Simulation summary

compound & symmetry & method & result \\
\hline
tetragonal ThMo$_{2}$Si$_{2}$C & P4/mmm, tetragonal & r2SCAN & magnetic moment per atom 0.00 μB per atom \\
monoclinic PbMg$_{15}$W$_{8}$O$_{40}$ & Cm, monoclinic & r2SCANh & average volume per atom 12.2 A^3/atom \\
Ca2Pd2Sn & Fdd2 & r2SCAN & bulk modulus 60 GPa \\
orthorhombic Cu$_{2}$HgSiS$_{4}$ & Pmn2$_{1}$, orthorhombic & HSE06 & computed smallest direct gap 1.64 eV \\
monoclinic TlZnAsO$_{4}$ & P2$_{1}$, monoclinic & HSE06 & magnetic moment per atom 0.00 μB per atom \\
Sb4As2Se3 & C2/m & HSE06 & computed smallest direct gap 0.10 eV; computed E$_{g}$ (with SOC) 0.00 eV \\
hexagonal TiWNi$_{6}$ & P-6m2, hexagonal & r2SCAN & formation enthalpy -0.24 eV atom⁻¹ \\
tetragonal Li$_{2}$WF$_{6}$ & P4$_{2}$/mnm, tetragonal & r2SCAN+U & theoretical density 5.17 g/cm^3; energy above the convex hull of competing phases 8 meV atom⁻¹ \\